Computed values

Task: estimate the r2SCAN shifted to the HSE06 gap+SOC result for Ag2Bi2Al2S3Cl8 (#190).
Answer: theoretical absorption onset energy minus bandgap 0.05 eV, threshold energy for direct absorption of 10 per micrometer 2.81 eV, direct-transition absorption coefficient α(589 nm) 1.1 per μm and theoretical maximum power conversion efficiency of a 0.5 μm thick solar cell from direct absorption 19.9 %

Q: What does DFT (r2SCAN) give for YScNi2Al4 (#38)?
A: The width of the photon-energy range with hyperbolic dispersion is 0.00 eV and the mean ε2 over 800–2500 nm (interband only, no Drude term) is 28.